{"formula": "La2Ir2Ga(010) surface", "sg": "Cmce", "xc": "r²SCAN", "surface energy [J/m^2]": 0.97}
{"formula": "LiNd2Si2(310) surface", "sg": "P4/mbm", "xc": "r²SCAN", "surface energy [J/m^2]": 1.14}